| Formula | Symmetry | System | Method | Remark | Result |
|---|---|---|---|---|---|
| rutile-phase TiO2 containing 1 Ba in place of Ti and 2 F in place of O per 16 formula units | - | minimum-energy configuration among those examined, no residual stress, sp. gr. P1, rutile parent-cell axes (a ≤ b) | PBEsol on r2SCAN+rVV10 geometries | not checked against measurements; the rutile cell is partly reconstructed; the rutile cell can't hold a distortion that may lower it | avg. Ti Born effective charge (BEC, aa component) 5.68 e; mean Born effective charge Z*_bb of Ti 5.59 e; average dynamical effective charge of titanium in the c direction 6.80 e; avg. Ba Born effective charge (BEC, aa component) 2.91 e; mean Born effective charge Z*_bb of Ba 2.93 e; average dynamical effective charge of barium in the c direction 3.57 e |
| InGaZnO4 (amorphous, 6.9 surface OH per nm²) | - | Si atom (bonded to 2 N and 2 C) of intact adsorbed SiMe2(NMe2)2, surface concentration Γ = 0.86 nm⁻² | HSE06 ΔSCF on r2SCAN+rVV10 geometries | its lab check passed, but had no case like this; one small patch, and a learned potential made the glass; the surface is metastable, as it has a lower form; a bond of the surface opens | Si 2p3/2 core-electron binding energy (CEBE) from the adsorbate-free substrate's vacuum level on a scale anchored to one measured line 106.14 eV |
| an isolated pair of neutral S and Ga atoms | - | lowest electronic state found, the interaction energy over the bare nuclei's repulsion | scalar-relativistic r2SCAN | not checked against measurements | V(r)/[Z₁Z₂e²/(4πε₀r)] at a separation of 0.2 Å 0.262; V(r)/[Z₁Z₂e²/(4πε₀r)] at a separation of 0.25 Å 0.204; V(r)/[Z₁Z₂e²/(4πε₀r)] at a separation of 0.3 Å 0.159; V(r)/[Z₁Z₂e²/(4πε₀r)] at a separation of 0.35 Å 0.124; V(r)/[Z₁Z₂e²/(4πε₀r)] at a separation of 0.4 Å 0.0998; V(r)/[Z₁Z₂e²/(4πε₀r)] at a separation of 0.45 Å 0.0818 |
| AlN with 4.17% cation-site Cr doping in the layered-hexagonal (h-BN-type) phase, layers held planar | - | zero pressure, one Al46Cr2N48 SQS | PBEsol | not checked against measurements | a-axis lattice constant 3.309 Å; c-axis length 4.135 Å |
| interstitial O in amorphous In-Ga-Zn oxide (In:Ga:Zn = 1:1:2) | - | at a site where it rests at charge 0 as a peroxide ion, with O bonded to Ga at 1.97 Å, Ga at 2.05 Å, and O bonded to Ga at 1.92 Å, Zn at 1.95 Å | HISS | a learned potential made the glass; not checked against measurements, and a related check on crystals missed; one site in one model; includes a lasting rearrangement of the glass | (0/2-) charge transition level below the CBM 1.05 eV; (0/2-) charge transition level above the VBM 2.38 eV |
| gas-phase dissociative ionization e⁻ + CuF(dmap) → Cu(dmap) + F⁺ + 2 e⁻ | - | dmap: 1-dimethylamino-2-propoxo | ωB97M-V//ωB97X-D3(BJ) | not checked against measurements; the double hybrid and the other functionals disagree | E_th (thermochemical, 0 K) 21.92 eV |
| non-crystalline In–Ga–Zn oxide with [In]:[Ga]:[Zn] = 5:1:6 | - | H atom (neighbours Zn at 1.71 Å (which has 4 O); nearest O at 2.17 and 2.43 Å) with the most spin in its sphere at an O vacancy holding two H (charge +1; as two H on metals; the missing O was bonded to 2 In and 1 Ga; nearest metals Ga at 1.7 Å, In at 2.1 Å, Zn at 3.1 Å, In at 3.3 Å and Zn at 3.3 Å) | r2SCAN | a learned potential made the glass; the structure isn't a minimum in HSE06; this form is never the stable one in HSE06 | isotropic ¹H HFCC 887 MHz; ¹H hyperfine coupling tensor principal component (smallest in magnitude) 883 MHz; principal value of A(¹H) with the second-largest magnitude 887 MHz; largest-magnitude principal value of the ¹H hyperfine tensor 890 MHz |
| gas-phase dissociative ionization e⁻ + Zr(OiPr) → Zr + OiPr⁺ (rearranged) + 2 e⁻ | - | - | CCSD(T)//ωB97X-D3(BJ) | not checked against measurements; an atom's spin-orbit lowering may be too small | E_th (thermochemical, 0 K) 10.73 eV |
| vitreous Si4O5N2 | - | one HCl molecule | rev-vdW-DF2 on r2SCAN+rVV10 geometries | not checked against measurements; a learned potential made the glass; for the intact gas, which may also react with the glass | E(host + gas) − E(host) − E(free gas) at the most stable site (median of 5 cells) -0.21 eV |
| β-Si3N4 | P63/m | Rh on Si's site, net spin 3 μB at charge -2 and 2 μB at charge -3, in a metastable form at charge -3 | DD-r2SCAN | one charge is never the lowest (negative U) | (2-/3-) charge transition level above the VBM 5.63 eV; (2-/3-) charge transition level below the CBM 1.32 eV |
| AlAs | F-43m | Te on As's site at the antiphase boundary on (110), after sliding sideways from the ideal structure, charge +1 | PBEsol on r2SCAN geometries | not checked against measurements; the reference site may not be converged | ΔE_seg (site adjacent to the fault plane, nearest position, negative = segregation favored) 0.132 eV; minimum segregation energy among sites near the fault, negative if attractive 0.000 eV |
| InGaZnO4 (R3m) with Tl on 11.1% of the Ga sites (1.4×10²¹ cm⁻³) | - | crystal with Ga and Zn in separate layers, periodic array of neutral dopants, at the undoped r2SCAN lattice, no spin-orbit coupling | TASK on r2SCAN geometries | the same calculation in HSE06 missed its lab check | theoretical dopant-induced band-gap change ΔE_g between host-derived band edges -0.321 eV |
| undoped tetragonal ZrO2 (P42/nmc) with charge-uncompensated vacancies on 3.12% of O sites | - | epitaxially constrained to the polar phase's -2% biaxially strained (001) plane, in its own most stable orientation, Zr32O62 cell | LDA | not checked against measurements | minimum pseudocubic lattice parameter 4.917 Å; length of the middle pseudocubic axis 5.058 Å; max(a_pc, b_pc, c_pc) 5.108 Å |
| rutile polymorph of TiO2 | - | (001) film, in-plane lattice parameters shifted 50% of the way to those of RuO2, space group P42/mnm, axes a ≤ b as in the ideal rutile cell | LDA | the same calculation in PBEsol on the r2SCAN+rVV10 structure missed its lab check | aa component of the electronic dielectric tensor 7.58; electronic dielectric constant ε_∞ along b 7.58; high-frequency dielectric constant along c 8.78 |
| low quartz (SiO2) | - | nearest-neighbor N_O–B_Si pair, charge +1, spin 1/2, about C1 symmetry, nucleus: O with 2 Si at 1.60 to 1.64 Å, 2.88 Å from the atom with the most spin | PBEsol on HSE06 geometries | - | ¹⁷O isotropic hyperfine coupling constant -2.96 MHz; anisotropic ¹⁷O hyperfine coupling constant b (A∥ = a + 2b) -1.74 MHz; electric quadrupole interaction constant eQV_zz/h of O-17 -5.62 MHz; atomic spin population (Voronoi partitioning) 0.010 electrons |
| wurtzite AlN | P63mc | interstitial H, charge +1, no free-carrier scattering, averaged over directions | r2SCAN + T-matrix and Boltzmann transport | this method missed its lab check on dopants that give free carriers; the defect's scattering is probably a little low; rough, as an atom is too loosely held to be harmonic | lattice thermal conductivity at 300 K for a defect concentration of 1 × 10¹⁷ cm⁻³ 342 W/(m·K); κ_L at 300 K with 1 × 10¹⁸ defects/cm³ 327 W/(m·K); lattice thermal conductivity (LTC) with 1 × 10^19 defects/cm^3 at T = 300 K 264 W/(m·K); phononic thermal conductivity at 300 K with 1 × 10²⁰ defects per cubic centimeter 136 W/(m·K); κ_lat(300 K) at a defect concentration of 1×10²¹ cm⁻³ 48.1 W/(m·K) |
| L10 PtHg | - | r2SCAN-relaxed structure | LAK | - | (ρ₀λ)_a, constant mean free path 15.0 ×10⁻¹⁶ Ω m²; (ρ₀λ)_c, constant mean free path 8.89 ×10⁻¹⁶ Ω m²; ρλ product (constant mean free path, from the direction-averaged conductivity) 12.2 ×10⁻¹⁶ Ω m² |
| H-precovered Si(001)-(2×1), reaction site excepted, with one P atom in the subsurface directly under the site | - | reaction Ge2H6(g) → GeH3* + GeH3* (dissociative adsorption) at the two atoms of one dimer (bare Si and bare Si), surface cell area 2.36 nm² | HSE06-D3(BJ)//r2SCAN+rVV10 | r2SCAN+rVV10 missed its lab check on barriers; a lower path may exist | activation energy from the adsorbed state 0.71 eV; apparent barrier referenced to separated reactants 0.06 eV; energetic span δE, max(E_j − E_i) with state j after state i 0.71 eV |
| SiC | No. 186 | polytype 4H, shear plane (11-20), shear direction [0001], other σ_ij = 0 | r2SCAN | past the first instability in r2SCAN | relative volume change at 35% shear strain -0.7 %; relative volume change at 36.5% shear strain -0.6 %; relative volume change at 38.5% shear strain 0.1 % |
| Pt(111) with adsorbed CH2CCH2 | - | - | RPBE//rev-vdW-DF2 | the same calculation in rev-vdW-DF2 missed its lab check | ΔE_ads (negative for stable adsorption) -1.30 eV; ΔE_form (ref. CH4(g) and H2(g)) 3.55 eV |
| aqueous cleavage of the Si-O bond of Si(CH2SiH3)(OH)2-OSiH3 (a cluster model of a low-k film or a silane's monolayer) by HF | - | extra explicit waters: 3, etchant: 1 M, mechanism: associative, path: alternative to the lowest found | r2SCAN-D4/SMD//B3LYP-D4 | this method missed its lab check | effective activation Gibbs energy at 25 °C (maximum rise above the lowest preceding minimum, reactants included) 57.5 kJ mol⁻¹ |
| gas-phase dissociative ionization e⁻ + TiCl3(OPh) → TiCl3⁺ + OPh + 2 e⁻ | - | - | r2SCAN-D4//ωB97X-D3(BJ) | not checked against measurements | E_th (thermochemical, 0 K) 12.10 eV |
| B atom at an interstitial site inside a suspended 2H-MoTe2 monolayer | - | - | rev-vdW-DF2 | such values missed their lab check | (+/0) charge transition level above the VBM 0.47 eV; (+/0) charge transition level below the CBM 0.64 eV; absolute (+1/0) transition level (vacuum level = 0) -4.61 eV; (0/-) charge transition level above the VBM 0.85 eV; (0/-) charge transition level below the CBM 0.26 eV; absolute (0/-1) transition level (vacuum level = 0) -4.23 eV |
| Si0.5Ge0.5(100)-(2×1) slab whose dimer atoms each carry one H | - | Hf atom (in C4H12HfO4; bonded to 4 O, and to Ge of the surface) of reacted Hf(OMe)4 (inserted into a surface Ge-Si bond), surface concentration Γ = 0.82 nm⁻² | r2SCAN on r2SCAN+rVV10 geometries | one random arrangement of the alloy; other products may be lower | Bader charge on Hf in the ground state 2.42 e; final-state Bader charge of Hf, including the core-hole charge 2.38 e; number of electrons gained by the adsorbate on core-hole formation from Bader analysis, which overestimates the charge transfer 0.47 |
| monoclinic HfO2(-111) hydroxylated to 2.3 bridged and 2.3 terminal OH groups/nm² | - | surface O atom (bonded to 3 Hf, and to Zr of the adsorbate; 1.5 Å below the adsorbate-free surface's top heavy atom) beside the adsorbed product of the step O-H* + ZrCl4 → O-ZrCl3* + HCl, surface concentration Γ = 0.76 nm⁻² | PBEsol ΔSCF on r2SCAN+rVV10 geometries | its lab check passed, but had no case like this; the product may have lower forms | O 1s core-electron binding energy (CEBE) from the adsorbate-free substrate's vacuum level on a scale anchored to one measured line 535.24 eV; E_B(O 1s) − E_B(substrate O 1s) -0.11 eV |
| Al2CuMg | No. 63 | - | PBEsol | not checked against measurements | ballistic conductance per unit area across the (001) plane 0.679 ×10¹⁵ S/m²; ballistic conductance per unit area across the (100) plane 0.629 ×10¹⁵ S/m²; ballistic conductance per unit area across the (010) plane 0.497 ×10¹⁵ S/m²; ballistic conductance per unit area across the (110) plane 0.627 ×10¹⁵ S/m²; ballistic conductance per unit area across the (101) plane 0.679 ×10¹⁵ S/m²; ballistic conductance per unit area across the (011) plane 0.650 ×10¹⁵ S/m² |
| Rh(C2H5)F2 adsorbed on Al/Rh-terminated RhAl(110) | - | - | rev-vdW-DF2 | - | minimum Rh(ads)-Rh(surf) bond distance 2.62 Å; d_min(Rh–Al), adsorbate Rh to surface Al 2.82 Å; d_min(F–Al), adsorbate F to surface Al 1.81 Å; Rh–C bond distance in the adsorbate 2.03 Å; r(C–C) within the adsorbate 1.51 Å; Rh–F bond distance in the adsorbate 2.07 Å |
| gas-phase ion-pair formation e⁻ + BiMe2 → BiMe⁺ + CH3⁻ + e⁻ | - | - | CCSD(T)//ωB97X-D3(BJ) | not checked against measurements | E_th (thermochemical, 0 K) 9.11 eV |
| wurtzite Al0.67Sc0.33N with In on 12.5% of the cation sites | - | stress-free, one quasi-random Al26Sc16In6N48 cell, single domain | HSE06 | not checked against measurements | e33 2.31 C/m²; e31 -0.68 C/m²; e15 -0.26 C/m²; effective piezoelectric stress coefficient e31,f of a clamped film -2.08 C/m² |
| HfZrO4 | No. 7 | V_O center, polar orthorhombic phase, Hf and Zr in alternate (001) planes, charge +1, spin 1/2, on the O site with 1 Hf and 2 Zr at a mean 2.11 Å, about C1 symmetry, nucleus: O with 2 Hf at 2.05 to 2.14 Å and 1 Zr at 2.13 Å, 3.21 Å from the atom with the most spin | HSE06 | - | ¹⁷O isotropic hyperfine coupling constant -10.4 MHz; anisotropic ¹⁷O hyperfine coupling constant b (A∥ = a + 2b) -4.02 MHz; electric quadrupole interaction constant eQV_zz/h of O-17 1.31 MHz; EFG asymmetry parameter η 0.66; atomic spin population (Voronoi partitioning) 0.048 electrons; spin-up minus spin-down s occupation in the atom's PAW sphere 0.001 electrons |
| an extra Au atom in amorphous Cu50Ta50 | - | relaxed from the largest voids, mean over sites | PBEsol on r2SCAN geometries | not checked against measurements; a learned potential made the glass | solution energy with bulk gold as the reference state 0.22 eV; saddle-point energy of the lowest-barrier hop relative to bulk Au 1.58 eV |
| a Ga vacancy near the interface of Al2O3 on GaN(0001) | - | 3.4 Å into the GaN from interface 1, the Ga face, (0001), of GaN against Al2O3, at a site bonded to 4 N | r2SCAN | one site in one model; the defect moves or rebonds away from this site; includes a wider rearrangement of the stack; not converged with the cell's size; the same calculation in HSE06 missed its lab check | effective correlation energy U_eff at charge state +3 1.00 eV; effective correlation energy U_eff at charge state +2 1.58 eV; effective correlation energy U_eff at charge state +1 -2.13 eV |